Simulation summary

Within r2SCAN molecular dynamics, one impact of a neutral 25 eV Ar atom on Si(100)-(2×1), with one H on each dimer atom, after adding 5.1 HCl per nm² (0° incidence (along the normal), aimed 0.1 Å from the top Si atom, passing an Cl 1.1 Å above the top at 1.65 Å and an Si at the top at 0.10 Å, slab temperature 0 K, depths from the uppermost host atom, positive into the slab) (remark: one trajectory, not a mean) is found to have a distance from the projectile to its nearest atom (at 45.7 fs) of 2.23 Å, a distance from the projectile to its nearest atom (at 69.9 fs) of 2.94 Å and a distance from the projectile to its nearest atom (at 92.1 fs) of 3.71 Å.

One impact of a neutral 5 eV H atom on clean TiN(100) (impinging along the normal, 0.1 Å from the highest Ti atom, its line 0.10 Å from an Ti 0.2 Å down and 0.10 Å from an N 2.2 Å down, 0 K slab, depth counted downward from the host's highest atom, negative above it) was studied in r2SCAN molecular dynamics (remark: one trajectory, not a mean; leaves out the loss to the electrons, which may be larger), where its distance from the projectile to its nearest atom (at 11 fs) equals 2.45 Å.